Simulation summary

At the LAK level, V3W2 (R-3m) shows a density of states within about 0.2 eV of the Fermi level of 1.034 states/eV per atom. At the HISS level, TaCo (Pnma) shows a calculated band gap of 0.00 eV. According to PET-OMat-S (machine-learned potential), Pb3In2Zn2P4 (P-3m1) has an elastic constant C44 of 16.30 GPa, a Poisson's ratio (Hill average) of 0.311, a longitudinal speed of sound in a polycrystal of 3.324 km/s, a transverse speed of sound in a polycrystal of 1.739 km/s and an elastic Debye temperature of 201.4 K. At the GGA-PBEsol level, MgPb3S4 (C2/m) ((001) plane strained biaxially by +2%, remaining dimensions unchanged) shows a mean electron effective mass of 0.25 m_e.